Formula; Symmetry; Case; Theory; Remark; Result
LaPtSi2; Cmcm; r2SCAN structure, axes c < a < b; DFT-HSE06; -; "ballistic conductance per area (across the (001) plane) 0.495 ×10¹⁵ S/m²; ballistic conductance per area (across the (100) plane) 0.472 ×10¹⁵ S/m²; ballistic conductance per area (across the (010) plane) 0.298 ×10¹⁵ S/m²; ballistic conductance per area (across the (110) plane) 0.467 ×10¹⁵ S/m²; ballistic conductance per area (across the (101) plane) 0.478 ×10¹⁵ S/m²; ballistic conductance per area (across the (011) plane) 0.490 ×10¹⁵ S/m²"
near-interface O vacancy in SiO2/Si3N4; -; at a depth of 2.6 Å in amorphous SiO2 from interface 2, 2-fold coordinated by Si; DFT-r2SCAN; "one site in one model; a metastable level in HSE06; not converged with the cell's size; the same calculation in HSE06 missed its lab check"; transition level above valence band of amorphous Si3N4 (+2/+1) 0.50 eV
bare TiN(100) surface; -; ordered monolayer of the amine C12H27N (R-NH2 → RNH2*, R = dodecyl), 3.74 molecules per square nanometre, with 1 in the computational cell; rev-vdW-DF2; -; "number of gauche bonds in the tails 0 per cell; mean number of bonds to the surface 1 per molecule; bond length from the molecule's N to the surface's Ti 2.32 Å"
neutral Na atom interacting with a neutral Si atom in vacuum; -; lowest electronic state found, relative to the separated-atom limit; scalar-relativistic PBE0; not checked against measurements; "interaction energy (0.35 Å apart) 1023.0 eV; interaction energy (0.4 Å apart) 739.1 eV; interaction energy (0.45 Å apart) 556.6 eV; interaction energy (0.5 Å apart) 435.8 eV; interaction energy (0.6 Å apart) 273.1 eV; interaction energy (0.7 Å apart) 158.7 eV"
a-InGaZnO4 at a low density of 4.75 g/cm³; -; "Ga atom (bonded to 4 O; 3.30 Å from the defect) at an O vacancy (charge +2; the missing O was bonded to 1 In, 1 Ga and 1 Zn; nearest metals Zn at 2.3 Å, In at 3.3 Å, Ga at 3.3 Å and In at 3.6 Å)"; HSE06 on r2SCAN geometries; "such values missed their lab check; a learned potential made the glass; the sign means little, as η is near 1"; quadrupole coupling C_Q of ⁷¹Ga 34.5 MHz
gas-phase reaction Sc(NEtMe)3 → ScH(NEtMe)2 + MeN=CHMe; -; -; ωB97M-V//PBE0-D3(BJ); not checked against measurements; "reaction enthalpy at 298 K 176.3 kJ/mol; Gibbs energy of reaction at 298 K and 1 bar 121 kJ/mol; Gibbs energy of reaction at 500 K and 1 bar 81 kJ/mol; Gibbs energy of reaction at 700 K and 1 bar 40 kJ/mol"
wurtzite Al0.75Sc0.25N with La on 8.33% of the cation sites; -; (0001) film at +1% biaxial strain, one quasi-random Al32Sc12La4N48 cell; DFT (LDA); the same calculation in r2SCAN+rVV10 missed its lab check; "optical permittivity perpendicular to c 5.75; optical permittivity along c 5.93"
gas-phase reaction SiMe2(OMe)2 + H2O → SiMe2(OH)(OMe) + MeOH; -; -; ωB97M(2)//PBE0-D3(BJ); not checked against measurements; reaction enthalpy at 298 K 4.8 kJ/mol
HfO2 in the tetragonal P42/nmc structure with Sr replacing 3.12% of the cations, charge-balanced by vacancies on 1.56% of the O sites; -; Hf31SrO63 SQS supercell, one configuration, matched to the polar phase's (001) plane at -3% biaxial strain, own lowest-energy orientation; DFT (LDA); "not checked against measurements; the tetragonal cell is distorted, and is tetragonal only on average"; "shortest edge of the pseudocubic cell 4.833 Å; middle edge of the pseudocubic cell 5.037 Å; longest edge of the pseudocubic cell 5.189 Å"
abstraction reaction CuCl(g) + SiH3(g) → Cu(g) + SiH3Cl(g); -; -; r2SCAN-D4//ωB97X-D3(BJ); the same calculation in ωB97M-V missed its lab check on transition metals' reaction enthalpies; reaction enthalpy at 298 K -79.8 kJ/mol
180° DW on (10-10) in wurtzite-type Al0.750Sc0.250N; -; inversion domain boundary of zigzag IDB* type, one randomly generated alloy arrangement with 216 sites; r2SCAN+rVV10; -; "lattice constant a (of a single domain) 3.222 Å; lattice constant c (of a single domain) 4.993 Å"
adsorbate-free TiN(100) paired with non-crystalline SiO2 bearing 4.1 OH per square nanometre; -; initial uptake of MoOCl4 with no inhibitor, gas-phase precursor at a pressure of 10 Pa; transition-state theory on rev-vdW-DF2//r2SCAN+rVV10 (no better than guessing on published processes); "this method missed its lab check on sticking probabilities; first steps on ideal surfaces, not a film's selectivity; one patch of a glass that a learned potential made; the slab has a lower form; this approach missed its lab check on selectivity; uptake on TiN(100) may be too high"; "log10 of the uptake rate on TiN(100) over that on SiO2 (250 °C) 2.3; log10 of the uptake rate on TiN(100) over that on SiO2 (400 °C) 2.9; log10 of the uptake rate on TiN(100) over that on SiO2 (550 °C) 3.2"